Calculated properties

When LiLaGe [No. 189] is calculated with DFT (PBE), the mass density is 5.06 g/cm³, the energy above the convex hull of competing phases is -59 meV/atom, the cohesive energy (E_coh) is 3.88 eV per atom and the DOS at the Fermi level is 0.04 per eV per atom.
When NaYMgCl6 [No. 5] is calculated with r²SCAN+rVV10, the mass density is 2.45 g/cm³ and the cohesive energy (E_coh) is 4.09 eV per atom.
When LaZnGa [No. 186] is calculated with r2SCAN meta-GGA, the mass density is 6.56 g/cm³, the energy above the convex hull of competing phases is -19 meV/atom, the cohesive energy (E_coh) is 3.37 eV per atom and the DOS at the Fermi level is 0.08 per eV per atom.
We ran r2SCAN meta-GGA on LaIrSn [No. 189] and found that its mass density is 10.80 g/cm³, its energy above the convex hull of competing phases is -57 meV/atom, its cohesive energy (E_coh) is 5.66 eV per atom and its DOS at the Fermi level is 0.70 per eV per atom.